formula; system; theory; remark; segregation energy from a substitutional site in bulk Rh (negative if bound) [eV]
S-doped Σ7 (321)[1̄11] symmetric tilt grain boundary in fcc Rh; substitutional at a Rh site 1.0 Å from the GB plane, one solute per 0.81 nm²; DFT-r2SCAN; this method missed its lab check; -0.91